Relaxed structures from a DFT study of the etch step *AlF + *O + HF(g) + H2O(g) → *AlF-F + *O-H + H2O(g), where F is shared with Al (HF splitting its H-F bond over AlF and O, with H2O as the proton's relay) on fluorinated α-Al2O3(0001), with 5.1 terminal F and 5.1 bridging F per nm²

They can include metastable forms, forms that only their symmetry keeps from distorting, and reference structures, such as a clean host or a free molecule. Many lattices were held, and may come from another functional. Learned potentials proposed many of the starting structures, and made any amorphous part.

A slab (56 Al, 29 F, 1 H and 70 O atoms), relaxed in r2SCAN+rVV10 with the first 42 atoms held:
156
Lattice="12.5758 0 0 -6.2879 10.891 0 0 0 27.5" pbc="T T F"
F 8.126 1.446 6.001
F 3.639 3.002 6.001
F -0.848 4.56 6
F 7.23 6.113 6.001
F 2.74 7.672 6
F -1.755 9.225 6
F 6.331 10.783 6
Al 0.031 0.167 7.603
Al 8.114 1.724 7.604
Al 3.624 3.28 7.603
Al -0.867 4.836 7.604
Al 7.217 6.391 7.604
Al 2.726 7.947 7.604
Al -1.766 9.503 7.603
F 8.436 0.029 8.319
F 3.944 1.584 8.319
F -0.547 3.14 8.318
F 7.538 4.697 8.318
F 3.046 6.253 8.318
F -1.445 7.808 8.318
F 6.639 9.364 8.318
O 11.106 0.622 8.385
O 1.325 1.072 8.357
O 6.614 2.178 8.385
O 9.409 2.628 8.357
O 2.123 3.734 8.385
O 4.918 4.184 8.357
O -2.368 5.29 8.385
O 0.427 5.74 8.357
O 5.716 6.846 8.385
O -4.065 7.295 8.357
O 1.225 8.402 8.385
O 4.02 8.852 8.357
O -3.267 9.957 8.384
O -0.472 10.407 8.357
Al 5.508 1.033 9.221
Al 1.017 2.589 9.221
Al 9.102 4.145 9.221
Al 4.61 5.701 9.221
Al 0.118 7.257 9.221
Al -4.372 8.813 9.221
Al 3.712 10.369 9.221
Al 2.666 0.475 9.54
Al 10.748 2.032 9.541
Al 6.251 3.579 9.545
Al 1.762 5.135 9.542
Al -2.725 6.692 9.537
Al 5.357 8.248 9.539
Al 0.867 9.807 9.538
O -1.103 6.343 10.449
O 4.29 0.111 10.461
O 6.818 0.526 10.483
O 9.617 0.898 10.472
O -0.209 1.662 10.467
O 2.321 2.079 10.487
O 5.114 2.452 10.469
O 7.885 3.222 10.466
O 10.406 3.641 10.485
O 0.628 4.007 10.461
O 3.391 4.779 10.468
O 5.915 5.189 10.481
O 8.713 5.566 10.463
O 1.428 6.754 10.473
O 4.222 7.128 10.474
O 6.982 7.891 10.471
O -3.071 8.305 10.484
O -0.267 8.683 10.46
O 2.503 9.445 10.474
O 5.016 9.863 10.49
O -4.762 10.228 10.464
Al 0.021 0.013 11.268
Al 8.1 1.57 11.291
Al 3.601 3.12 11.324
Al -0.879 4.691 11.302
Al 7.203 6.22 11.287
Al 2.703 7.779 11.292
Al -1.781 9.346 11.285
Al 5.369 1.038 11.813
Al 0.887 2.599 11.828
Al 8.982 4.138 11.822
Al 4.46 5.677 11.819
Al -0.006 7.261 11.803
Al -4.498 8.806 11.813
Al 3.577 10.375 11.815
O 1.106 0.919 12.622
O 6.661 2.074 12.617
O -0.631 3.259 12.624
O 2.183 3.617 12.626
O 4.694 4.038 12.648
O 7.464 4.805 12.647
O -2.314 5.184 12.624
O 0.202 5.631 12.6
O 5.773 6.714 12.604
O 8.289 7.153 12.648
O -1.517 7.927 12.627
O 1.294 8.31 12.607
O -3.209 9.846 12.612
O -0.69 10.271 12.633
O 8.359 0.145 12.652
O 11.136 0.488 12.683
O 3.864 1.691 12.661
O 9.195 2.478 12.654
O 2.964 6.373 12.655
O 3.83 8.74 12.695
O 6.531 9.478 12.655
Al 5.441 8.281 13.499
Al 2.75 0.557 13.587
Al 10.854 2.157 13.598
Al 6.301 3.686 13.572
Al 1.789 5.223 13.63
Al -2.635 6.785 13.557
Al 0.918 9.91 13.557
Al 12.518 0.068 13.841
Al 7.958 1.582 13.869
Al 3.41 3.094 13.944
Al -0.973 4.676 13.907
Al 7.089 6.218 13.884
Al 2.583 7.786 13.88
Al -1.893 9.331 13.869
O 6.87 0.426 14.727
O 7.65 3.088 14.749
O 10.446 3.549 14.723
F 0.584 4.288 14.651
O 5.966 5.101 14.727
O -1.32 6.208 14.746
O 1.487 6.689 14.741
O 6.748 7.771 14.726
O -2.993 8.186 14.711
O 2.266 9.314 14.745
F -4.81 10.257 14.688
O -0.417 1.526 14.752
O 2.354 1.905 14.769
F 5.033 2.562 14.807
O 3.19 4.648 14.761
F 8.628 5.693 14.813
F 4.176 7.271 14.771
F -0.323 8.797 14.758
O -2.198 10.83 14.756
F 9.494 1.028 14.867
O 5.084 9.788 14.928
Al 5.361 0.871 15.51
Al 8.949 3.991 15.506
Al 4.468 5.551 15.512
Al -0.024 7.087 15.52
Al -4.476 8.616 15.492
Al 3.399 10.294 15.573
H 5.561 9.597 15.763
Al 0.933 1.93 15.907
F 0.882 0.497 16.777
F 0.871 3.241 16.9
F 5.367 1.12 17.119
F 8.899 4.218 17.118
F 4.491 5.934 17.095
F -0.066 7.47 17.103
F -4.616 8.696 17.108
F 3.59 10.379 17.182
